compound, symmetry, system, functional, DOS within ~0.2 eV of EF [states/eV per atom], spin polarization near the Fermi level [%], largest local magnetic moment (spin contribution) [μB]
cubic MnIr3, Pm-3m, "(1 1 1) slab, 8.7 Å thick film", vdW-DF-cx, 1.200, 14.71, 3.541